Calculated properties

elementary step SiH(CH3)3* → SiH(CH3)2* + CH3* on Ir(111) at an F precoverage of 11.6 nm⁻², periodic surface cell of 1.03 square nanometres by harmonic transition-state theory on r2SCAN+rVV10//rev-vdW-DF2 (remark: the same calculation in rev-vdW-DF2 missed its lab check on clean surfaces' barriers; an adsorbed state may be short-lived; only an estimate, as no saddle converged; may be too fast, as any rise to the separated fragments isn't counted) -> log10 k_fwd (s⁻¹) at 200 °C 6.5, log10 k_fwd (s⁻¹) at 300 °C 7.2, log10 k_fwd (s⁻¹) at 400 °C 7.8
HfZrO4 (Pc), Cr on Hf's site, net spin 2 μB at charge 0 and 3 μB at charge -1 by HSE06 (remark: such barriers missed their lab check, and real ones can be far lower) -> classical thermal barrier for electron capture from the 1D configuration-coordinate model, starting charge state 0 1.22 eV, activation barrier for capture of an electron at charge 0, Marcus model 1.45 eV
reaction RuCl2(CO)3* → RuCl2(CO)2* + CO* on Al-terminated RuAl(100) precovered with 3.7 C2H5 per nm², periodic surface cell of 1.07 square nanometres by RPBE//rev-vdW-DF2 (remark: the layer rearranges into a higher form than its reference, and a lower one may exist) -> activation energy from the adsorbed reactant 1.25 eV
adsorbed cyclo-CCCH2CHCCHCH2CH on the (111) surface of platinum by RPBE//rev-vdW-DF2 (remark: the same calculation in rev-vdW-DF2 missed its lab check) -> E_form using CH4 gas and H2 gas as references 11.01 eV
wurtzite AlN (P63mc), C on N's site next to C on N's site, charge +3, spin 1/2, about Cs symmetry, nucleus: Al with 3 N at 1.85 to 1.86 Å and 2 C at 2.05 to 2.30 Å, 2.05 Å from the atom with the most spin by HSE06 (remark: the isotropic part lacks core polarization) -> ²⁷Al Fermi contact coupling A_iso 94.8 MHz, ²⁷Al anisotropic hyperfine constant b (A∥ = a + 2b) 9.09 MHz
N on O's site near the interface of amorphous HfO2 on amorphous InGaZn4O7, 4.0 Å into the amorphous InGaZn4O7 from interface 2, at a site bonded to 1 Ga + 2 Zn by TASK (remark: one site in one model; the glass itself may hold the carrier; not converged with the cell's size; the same calculation in HSE06 missed its lab check) -> ε(+2/0) − E_VBM, a-InGaZn4O7 0.93 eV, ε(0/-1) − E_VBM, a-InGaZn4O7 1.42 eV
an adlayer of CH3C on Al-terminated D023-ZrAl3(110), 1.47 nm² cell by rev-vdW-DF2 (remark: not checked against measurements) -> E_form per adsorbate (mean, 0.7 nm⁻², reference states CH4(g), H2(g)) 1.97 eV, E_form per adsorbate (mean, 2.7 nm⁻², reference states CH4(g), H2(g)) 2.07 eV, E_form per adsorbate (mean, 4.1 nm⁻², reference states CH4(g), H2(g)) 2.09 eV, E_form per adsorbate (mean, 5.4 nm⁻², reference states CH4(g), H2(g)) 2.15 eV, E_form per adsorbate (mean, 6.8 nm⁻², reference states CH4(g), H2(g)) 2.22 eV
Ruddlesden-Popper Sr4Ti3O10 with 2 La for Sr and 2 Na for Sr in 2 formula units, lowest arrangement found, stress-free, space group Pc, the ideal Ruddlesden-Popper cell's axes a ≤ b by PBEsol on r2SCAN+rVV10 geometries (remark: this method missed its lab check; the Ruddlesden-Popper cell can't hold tilts that may lower it; its symmetry isn't settled) -> ion-clamped dielectric constant in the a direction 5.58, optical dielectric constant along the b axis 5.58, ε∞ along c 5.01
InGaZnO4 (P2/m), Mn on Ga's site, Ga and Zn ordered in rows, charge -1, spin 5/2, about Cs symmetry, nucleus: Ga with 5 O at 1.84 to 2.22 Å, 3.33 Å from the atom with the most spin, mean of 2 alike by DD-PBE0 on HSE06 geometries (remark: the isotropic part lacks core polarization) -> gallium-69 contact hyperfine constant 8.87 MHz, b(⁶⁹Ga) (axial hf term, A∥ = a + 2b) 0.51 MHz
Ruddlesden-Popper form of Ba5Sn4O13, stress-relaxed, space-group I4/mmm, aristotype Ruddlesden-Popper axes with a ≤ b, single-domain at 0 K, constant-strain conditions by LDA (remark: not checked against measurements) -> differential permittivity along b averaged over fields from −1 to +1 MV/cm 20.6, induced polarisation along the b axis at 1 MV/cm 1.74 μC cm⁻², charged energy density for a b-axis field of 1 MV/cm 0.87 J/cm³
adsorbate-free β-Si3N4(10-10), Si atom (bonded to 4 Cl) of intact adsorbed SiCl4, coverage 0.76 × 10¹⁴ cm⁻² by r2SCAN ΔSCF on r2SCAN+rVV10 geometries (remark: not checked against measurements; at best metastable, as a reacted form is lower) -> Si 2p3/2 binding-energy shift excluding final-state relaxation, relative to Si coordinated to 4 Cl in gaseous SiCl4 1.21 eV
α-cristobalite SiO2(101) surface with 4.9 single silanol groups per nm², band of the wag of CH2 bonded to two C (mixed with the twist of CH2 bonded to C and N; rock of CH2 bonded to C and N; the lower in wavenumber of 2 such; one mode per cell) at the reacting site after the step O-H* + SiMe3(NC4H8) → O-SiMe2(NC4H8)* + CH4, slab model with a cell area of 1.6 nm² by rev-vdW-DF2 (remark: such values missed their lab check in r2SCAN+rVV10; the product may have lower forms) -> harm. freq. 1226 1/cm
gaseous In(AsH3), name: (arsine)indium by binary-encounter-Bethe (BEB) theory on G0W0 levels//ωB97X-D3(BJ) (remark: not checked against measurements) -> electron energy E_max at peak ionization cross section 54 eV
4H-SiC, palladium-for-carbon substitution, 4H structure, h site of the C sublattice, charge-neutral defect by HSE06 (remark: from a small supercell, whose images affect the defect strongly) -> on-site IFC of Pd (softest axis) 13.7 eV/Å², intermediate principal value of the onsite force-constant tensor Φii of the palladium atom 14.7 eV/Å², Pd self-force constant along the stiffest principal axis 23.8 eV/Å²
gas-phase ligand exchange MnCp2 + AlH3 → MnHCp + AlH2Cp by ωB97X-D3(BJ) -> distance between the newly bonded Mn and H atoms in the first product 1.66 Å, Mayer bond order between the newly bonded Mn and H atoms in the first product 0.98, Mn Hirshfeld charge (first product) 0.33 e, newly formed Al–C bond distance in product 2 2.23 Å, MBO(Al–C) for the new bond in the second product 1.88, partial atomic charge of aluminum in the second product (Hirshfeld method) 0.40 e
silver at the coincidence-lattice interface between the (110) face of Mo and the (0001) face of Ti, lowest-energy site, 1 solute atom per 1.05 nm², 15:14 coincidence of surface unit cells, 0.4° in-plane rotation, Ti strained by 1.4% and -0.6% by r²SCAN (remark: an idealized interface, with no sites tried inside the Ti; the partner has distorted; a lower, rearranged form isn't counted) -> nearest Ti neighbor distance of the Ag solute 2.74 Å, nearest Mo neighbor distance of the Ag solute 2.81 Å, Hirshfeld-partitioned magnetic moment of solute Ag 0.00 μB, Voronoi cell volume of the Ag solute 17.1 Å^3
HfC (Fm-3m, #225), zinc diffusing by the vacancy mechanism, substitutional on the C site, paired with V_C by r²SCAN (remark: this method missed its lab check) -> diffusion activation energy at constant vacancy concentration 3.67 eV
Cu2Al3 (P-3m1, #164), freestanding 2.91 nm thick membrane with (10-10) surface orientation, made, 25-atomic-layer slab, Al termination on both surfaces, 300 K, current ∥ [0001] by RPBE on rescaled r2SCAN geometries (remark: not checked against measurements) -> ballistic conductance normalised to width 15.0 G₀/nm, ballistic conductance per unit cross-sectional area 0.391 ×10¹⁵ S/m², bulk-normalized ballistic conductance per area 0.637, σ/σ_bulk (same constant τ) 0.397
Cl in-diffusion at Si/Ti-terminated Ti5Si3(0001), 2.1 × 10¹⁴ Cl atoms/cm², migration from the most favorable site no deeper than 2.15 Å to the most favorable one 2.15–4.3 Å deep by BEEF-vdW on rescaled rev-vdW-DF2 geometries (remark: not checked against measurements; run without spin, though it may be magnetic) -> overall activation energy (no ZPE) 2.93 eV
clean (-111) face of ZrO2 in the monoclinic phase, O atom (bonded to H and C, and to Zr of the surface; donating an H bond to O) of intact adsorbed CF3COOH, coverage 0.75 × 10¹⁴ cm⁻² by PBEsol ΔSCF on r2SCAN+rVV10 geometries (remark: not checked against measurements; at best metastable, as a reacted form is lower; a bond of the surface opens) -> O 1s binding energy shift relative to O bonded to H and C in gas-phase CF3COOH -3.37 eV
Ni2Al3 (P-3m1), D513 structure, in tension along [10-10], other stresses relaxed by PBEsol (remark: the same calculation in r2SCAN missed its lab check) -> ideal tensile strength (first maximum of the true stress) 18.5 GPa
HfO2 in the centrosymmetric orthorhombic Pbcn structure with yttrium substituting for 6.25% of the cations and hydrogen for 3.12% of the anions, stress-free, Hf30Y2O62H2 SQS supercell, one configuration by r2SCAN+rVV10 (remark: not checked against measurements) -> relative energy (polar Pca2_1 phase = 0) 82.5 meV per formula unit
bare Rh(111) surface, reaction Ta(NMe2)5 → Ta(NMe2)4* + NMe2* (dissociative adsorption), 0.99 nm² simulation cell by r2SCAN+rVV10 (remark: not checked against measurements; r2SCAN+rVV10's magnetism here may be an artefact) -> adsorption energy before reaction (negative if bound) -2.42 eV, reaction energy with the separated reactants as the zero of energy, to the product -2.38 eV, E(product, best site found) − E(separated reactants) -3.53 eV
an extra Co atom in organosilicate glass (SiCOH) with CH2 as a quarter of its bridges, charge 0, mean over cells by r2SCAN+rVV10 on r2SCAN geometries (remark: not checked against measurements; the glass is a bond-switching model; an electronic state is unsure) -> diffusion barrier for 10 Å of travel starting at the global-minimum site 1.94 eV